Computed values

formula	space group	case	method	density of states within about 0.2 eV of the Fermi level [states/eV per atom]	energy relative to the unstrained cell [meV/atom]	mean in-plane stress, positive in tension [GPa]
BaSi	Cmcm, orthorhombic	+1.5% biaxial strain in the (001) plane	DFT-PBE	0.346	3.352	1.114